formula & space group & theory & minimum PBEsol ω$_{opt}$ at Γ (< 0 if imaginary) [cm⁻¹] & GGA-PBEsol frequency of the top Gamma-point phonon excluding the LO shift [cm⁻¹] & PBEsol frequency of the softest cell-doubling mode (negative values denote imaginary modes) [cm⁻¹] & most negative imaginary-mode wavenumber calculated with the PBEsol functional (0 if none) [cm⁻¹] & ω$_{max}$ (PBEsol phonons) [cm⁻¹] & PBEsol mean phonon frequency ⟨ω⟩ [cm⁻¹] \\
\hline
intermetallic Na$_2$Pb$_5$Sn & P4/mmm, tetragonal & PBEsol, harmonic & 37 & 155 & 23 & 0 & 157 & 77 \\